Simulation summary

Within LDA, Al2GaFe3 (P4/mmm) is found to have an average DOS within approximately ±0.2 eV of the Fermi level of 1.086 states/eV per atom, a spin polarisation in the vicinity of the Fermi level of -73.99 % and a largest single-site spin moment (m_max) of 0.853 Bohr magnetons.
Within HSE06, V5Ga (Cmmm) is found to have an average DOS within approximately ±0.2 eV of the Fermi level of 0.561 states/eV per atom.
Within r2SCAN+D3(BJ), AgSr2 (Pnnm) is found to have an average DOS within approximately ±0.2 eV of the Fermi level of 0.688 states/eV per atom.
MnRh2Al (Fm-3m) was studied in LDA, where its average DOS within approximately ±0.2 eV of the Fermi level equals 0.615 states/eV per atom, its avg. Fermi velocity vF equals 2.031 10⁵ m/s, its spin polarisation in the vicinity of the Fermi level equals 86.29 % and its largest single-site spin moment (m_max) equals 3.277 Bohr magnetons.